Q: What does GGA-PBEsol give for cubic PtCo₇ (Fm-3m) (under biaxial strain of +3% in the (001) plane)?
A: The density ρ is 11.02 g/cm^3, the mean nearest-neighbour distance is 2.505 angstrom, the shortest Pt–X distance (X in the first shell) is 2.505 angstrom, the first-shell Pt bond distance (max.) is 2.586 angstrom and the out-of-plane strain normal to (001) is -3.585 %.

Task: estimate the r2SCAN+rVV10 result for monoclinic H₄MnO₂F₂ (C2/m).
Answer: density ρ 2.753 g/cm^3, mean nearest-neighbour distance 1.262 angstrom, lattice constant a 6.327 angstrom, cell length b 7.773 angstrom, cell length c 3.231 angstrom and conventional-cell β 101.7 °

Q: What does r²SCAN give for tetragonal Mo₂Ca₂NO₅ (P4/mmm)?
A: The density ρ is 5.041 g/cm^3, the mean nearest-neighbour distance is 2.109 angstrom, the lattice constant a is 3.906 angstrom, the cell length c is 7.901 angstrom and the average Ca-site bond length (12 nearest neighbors) is 2.773 angstrom.

Q: What does GGA-PBEsol give for trigonal Cu₅NiRu₄ (P3m1)?
A: The density ρ is 10.51 g/cm^3, the mean nearest-neighbour distance is 2.538 angstrom, the lattice constant a is 2.613 angstrom, the cell length c is 20.86 angstrom and the average Ru-site bond length (12 nearest neighbors) is 2.603 angstrom.

Task: estimate the r²SCAN result for Nb3Mo13 (Amm2).
Answer: density ρ 9.890 g/cm^3, mean nearest-neighbour distance 2.734 angstrom, lattice constant a 6.349 angstrom, cell length b 8.979 angstrom, cell length c 8.989 angstrom and average Nb-site bond length (14 nearest neighbors) 2.943 angstrom

Task: estimate the r²SCAN result for orthorhombic Al₄PdCa (Cmcm).
Answer: density ρ 3.773 g/cm^3, mean nearest-neighbour distance 2.636 angstrom, lattice constant a 4.201 angstrom, cell length b 15.72 angstrom, cell length c 6.784 angstrom and avg. 1NN shell distance (Al site) 2.899 angstrom

Q: What does r2SCAN+D3(BJ) give for monoclinic C₈H₁₈N₂Te₄ (C2/m) (under 0.5 GPa)?
A: The density ρ is 2.745 g/cm^3, the mean nearest-neighbour distance is 1.228 angstrom, the shortest C–X distance (X in the first shell) is 1.088 angstrom, the first-shell C bond distance (max.) is 1.494 angstrom and the change in cell volume is -10.70 %.

Q: What does GGA-PBEsol give for monoclinic Ni₇Co₅ (C2/m)?
A: The density ρ is 9.394 g/cm^3, the mean nearest-neighbour distance is 2.436 angstrom, the lattice constant a is 10.41 angstrom, the cell length b is 3.469 angstrom, the cell length c is 6.907 angstrom and the conventional-cell β is 90.14 °.

Q: What does r²SCAN give for tetragonal AuSi₂ (I4/mmm)?
A: The density ρ is 8.160 g/cm^3, the mean nearest-neighbour distance is 2.488 angstrom, the lattice constant a is 3.703 angstrom, the cell length c is 7.513 angstrom and the d_min(Au–any atom) is 2.521 angstrom.

Q: What does r²SCAN give for tetragonal GaFeO₄ (I4₁md)?
A: The density ρ is 5.539 g/cm^3, the mean nearest-neighbour distance is 1.830 angstrom, the lattice constant a is 6.266 angstrom, the cell length c is 5.790 angstrom and the average Ga-site bond length (6 nearest neighbors) is 1.944 angstrom.

Task: estimate the GGA-PBEsol result for tetragonal Fe₂MnNb₃ (P4/mmm).
Answer: density ρ 8.847 g/cm^3, mean nearest-neighbour distance 2.620 angstrom, lattice constant a 3.028 angstrom, cell length c 9.119 angstrom and average Nb-site bond length (8 nearest neighbors) 2.626 angstrom

Q: What does r²SCAN give for cubic GaPt₂Mn (Fm-3m)?
A: The density ρ is 14.43 g/cm^3, the mean nearest-neighbour distance is 2.680 angstrom, the lattice constant a is 6.189 angstrom and the average Pt-site bond length (8 nearest neighbors) is 2.680 angstrom.
As measured, it has a = 6.16 Å (L21, 298 K).

Q: What does r2SCAN+D3(BJ) give for hexagonal MgSiN₂ (P-6m2)?
A: The density ρ is 2.615 g/cm^3, the mean nearest-neighbour distance is 1.848 angstrom, the lattice constant a is 3.201 angstrom, the cell length c is 5.754 angstrom and the average Mg-site bond length (3 nearest neighbors) is 1.848 angstrom.
In the lab, MgSiN2 (Pna21) shows a density of 3140 kg/m³, or 3.14 g/cm³ (ceramic, 300 K).

Q: What does r²SCAN give for GaN (R3m)?
A: The density ρ is 6.080 g/cm^3, the mean nearest-neighbour distance is 1.950 angstrom, the lattice constant a is 3.187 angstrom, the cell length c is 38.99 angstrom and the average Ga-site bond length (4 nearest neighbors) is 1.951 angstrom.
Experimentally, GaN (wurtzite, P63mc) has a density of 6.1 g/cm³ (300 K).

Task: estimate the GGA-PBEsol result for 4H-SiC (initial symmetry P63mc).
Answer: density ρ 3.221 g/cm^3, mean nearest-neighbour distance 1.885 angstrom, lattice constant a 3.078 angstrom, cell length c 10.08 angstrom and d_min(Si–any atom) 1.883 angstrom
In experiments on SiC (P63mc), the density is 3.2 g/cm³ (4-layer polytype, ceramic, sintered, mixed 4H/6H, powder with 1.69 wt% O) and a = 3.08 Å (4H, may contain about 1 at% Al, X-ray diffraction).

Q: What does GGA-PBEsol give for Cr3Ga2 (P4/mbm) (remark: not the ground state)?
A: The density ρ is 7.671 g/cm^3, the mean nearest-neighbour distance is 2.398 angstrom, the lattice constant a is 6.422 angstrom, the cell length c is 3.102 angstrom and the avg. 1NN shell distance (Ga site) is 2.372 angstrom.

Task: estimate the GGA-PBEsol result for TbCu4Au (F-43m).
Answer: density ρ 11.73 g/cm^3, mean nearest-neighbour distance 2.613 angstrom, lattice constant a 7.017 angstrom and average Cu-site bond length (6 nearest neighbors) 2.481 angstrom
Measurements on it find a = 7.134 Å (AuBe5 type, 298 K, annealed at 500 C, value read from a graph, X-ray powder diffraction).

Task: estimate the GGA-PBEsol result for tetragonal Ni₃Pt₁₂Co (P4/mmm).
Answer: density ρ 19.13 g/cm^3, mean nearest-neighbour distance 2.701 angstrom, lattice constant a 3.822 angstrom, cell length c 15.30 angstrom and average Ni-site bond length (12 nearest neighbors) 2.704 angstrom

Q: What does r2SCAN+rVV10 give for Mo3WS12 (Cm)?
A: The density ρ is 3.700 g/cm^3, the mean nearest-neighbour distance is 2.186 angstrom, the lattice constant a is 11.99 angstrom, the cell length b is 8.861 angstrom, the cell length c is 8.220 angstrom and the conventional-cell β is 118.4 °.

Q: What does r²SCAN give for tetragonal Al₂AuSrGe (I4mm)?
A: The density ρ is 6.544 g/cm^3, the mean nearest-neighbour distance is 2.708 angstrom, the lattice constant a is 4.299 angstrom, the cell length c is 11.29 angstrom and the average Al-site bond length (8 nearest neighbors) is 2.830 angstrom.

Q: What does HSE give for rhombohedral ordered Cd₀.₅Mg₀.₅S₀.₅Se₀.₅ (R3m)?
A: The density ρ is 3.990 g/cm^3, the mean nearest-neighbour distance is 2.517 angstrom, the lattice constant a is 4.179 angstrom, the cell length c is 40.91 angstrom and the average Mg-site bond length (4 nearest neighbors) is 2.515 angstrom.

Task: estimate the r²SCAN result for BaMg3Ge8O20 (Pm).
Answer: density ρ 5.394 g/cm^3, mean nearest-neighbour distance 1.892 angstrom, lattice constant a 7.408 angstrom, cell length b 5.695 angstrom, cell length c 8.109 angstrom and conventional-cell β 90.58 °

Task: estimate the r²SCAN result for Fe4Ni2CdGa (P-4m2).
Answer: density ρ 8.613 g/cm^3, mean nearest-neighbour distance 2.507 angstrom, lattice constant a 4.116 angstrom, cell length c 5.950 angstrom and average Cd-site bond length (8 nearest neighbors) 2.596 angstrom

Task: estimate the r²SCAN result for cubic GaAgLa₂ (Fm-3m).
Answer: density ρ 6.860 g/cm^3, mean nearest-neighbour distance 3.296 angstrom, lattice constant a 7.611 angstrom and average Ga-site bond length (8 nearest neighbors) 3.296 angstrom